DFT results

Formula; Symmetry; Case; Method; Result
NbZr5N6; #123; -; PBEsol; energy of formation -1.80 eV per atom
LiK2BiI6; R3; -; PBEsol+D3(BJ); hole mass (harmonic mean over directions) 0.928 m_e
K2CaPbBr6; #146; -; LDA; mean electron mass 0.72 electron masses
Ga4Al3NAs6; #160; -; optB88-vdW; calculated band gap 0.00 eV
Ge2SnTe3S; #8; -; PET-OMAD-S (machine-learned potential); "shear modulus (Hill average) 14.21 GPa; Young's modulus (Hill average) 37.31 GPa; highest zone-centre vibration of the computed cell 237.1 cm⁻¹; energy of mixing from Ge2SnTe4 and Ge2SnS4 in the C2/m structure 8.166 meV/atom; Poisson's ratio (Hill average) 0.312; longitudinal speed of sound in a polycrystal 2.986 km/s"
ScCuOTe; #129; -; SCAN+rVV10; calculated smallest direct gap 1.252 eV
Sr2MnHgO2Se2; #8; -; HSEsol; "hole mass (harmonic mean over directions) 0.437 m_e; largest spin moment on one atom 3.985 μB"
ScGaAl2N4; P-42m; -; HSE06+BSE; refractive index at 589 nm with excitons 2.435
Sc3RuGa2Al3; #189; -; AM05; density of states within about 0.2 eV of the Fermi level 0.540 states/eV per atom
GeSi5; P3m1; -0.75% biaxial strain in the (0001) plane; GFN1-xTB (tight binding); "energy relative to the unstrained cell 1.421 meV/atom; mean in-plane stress, positive in tension -1.368 GPa"
W2IrRu; #123; -; r2SCAN; energy of formation -0.10 eV per atom
SnO; #31; -2% biaxial strain in the (001) plane; rVV10; lowest optical phonon at the zone centre (negative if imaginary) 94.32 cm⁻¹